BiTeCl (bismuth telluride chloride), 2D form, uniaxially strained by +1.6% along a shortest lattice vector, transverse dimensions unchanged
functional: SCAN
remark: doubtful
ionisation energy: 6.1 eV

monoclinic Fe2Pt3Ni3 [No. 12], biaxially strained by +2% in the (001) plane, cell otherwise fixed
functional: GGA-PBE
calculated bandgap: 0.0 eV

Sc5AlN6 [P2/m]
functional: GGA-PBEsol
atomic volume: 11 Å³ per atom

cubic Sc3AlN4 [No. 215], +0.75% [110] uniaxial strain
functional: GGA-PBEsol
directionally averaged hole effective mass (harmonic mean): 1.934 m0
strain energy: 0.284 meV atom⁻¹
axial stress under uniaxial loading (tensile positive): 0.995 GPa